| Formula | Symmetry | Method | rms displacement u_rms of Ca along [100] at T = 298 K [Å] | RMS atomic displacement (Ca, b axis, 298 K) [Å] | Ca c-axis RMS displacement at 298 K [Å] | rms displacement u_rms of Zn along [100] at T = 298 K [Å] | RMS atomic displacement (Zn, b axis, 298 K) [Å] | Zn c-axis RMS displacement at 298 K [Å] |
|---|---|---|---|---|---|---|---|---|
| Ca2ZnHfS5 | Cmc21 | DFT (r2SCAN) | 0.095 | 0.113 | 0.136 | 0.103 | 0.133 | 0.115 |